First-principles data

| Compound | Case | Theory | Remark | ¹⁴N nuclear quadrupole coupling constant [MHz] |
|---|---|---|---|---|
| aluminum nitride | Al-site Sr (Sr_Al), charge +1, spin 1, about Cs symmetry, nucleus: N with 4 Al at 1.85 to 1.90 Å, 2.78 Å from the atom with the most spin, mean of 2 alike | PBEsol on HSE06 geometries | the sign means little, as η is near 1 | 0.06 |
| h-boron nitride | vacancy–C defect pair (V_B–C_B), at the measured lattice, charge 0, spin 1, about Cs symmetry, nucleus: N with 3 B at 1.44 to 1.46 Å, 2.39 Å from the atom with the most spin | r²SCAN on HSE06 geometries | not fully relaxed; the sign means little, as η is near 1 | 0.32 |